Calculations on Zr2CoNiSi2 (space group C2/m) (-0.75% uniaxial strain along [100]) with HSE12s yield an electronic DOS in a window of about ±0.2 eV centered on the Fermi energy of 0.359 states/eV per atom, a ΔE vs. the undeformed cell of 0.773 meV/atom and a uniaxial stress σ (positive in tension) of -2.213 GPa.
Calculations on BaRhIrSn2 (space group No. 119) with HSE yield an electronic DOS in a window of about ±0.2 eV centered on the Fermi energy of 0.257 states/eV per atom, a GH of 43.94 GPa, a Young's modulus (Voigt–Reuss–Hill average) of 109.3 GPa, a C11 of 146.6 GPa, a C12 of 51.53 GPa and a C13 of 48.04 GPa.
With LAK, we obtain for Pb2SnHf3O9 (space group No. 65) a median of the energy distribution of optical transitions of 6.511 eV.
Calculations on Pd2NiIn (space group No. 123) with HSE yield a total magnetic moment per atom of 0.30 Bohr magnetons per atom.